Formula, Symmetry, Case, Theory, Remark, Surface energy per unit area [J m-2]
ScCuOS, R-3m, "(11-20) surface, 9.0 Å film", r2SCAN+rVV10, -, 1.07
Zr3NbC2N2, P-6m2, "(11-20) surface, 6.3 Å film", r²SCAN, -, 2.93
K₂NaBi, "P6₃/mmc, #194", "(101̄0) slab, film thickness 4.9 Å", r²SCAN, -, 0.29
RbScO₂, "I4̄2d, #122", "(110) slab, film thickness 10.5 Å", vdW-DF, doubtful: it includes the strain energy of another functional's geometry, 1.06
ZrWSi, "Pnma, #62", "(001) slab, film thickness 8.2 Å", PET-MAD-S 1.6 (machine-learned potential), -, 2.74
Mg₂Y₂Cu, "Ibam, #72", "(110) slab, film thickness 11.5 Å", r²SCAN, -, 0.97
W3Mo2Ge2Si8, C2/m, "(110) surface, 7.8 Å film", r2SCAN+D3(BJ)+SOC, -, 2.85
ordered K₀.₅Na₀.₅GeAs, "P3m1, #156", "(112̄0) slab, film thickness 7.6 Å", PET-OMAD-S (machine-learned potential), -, 0.49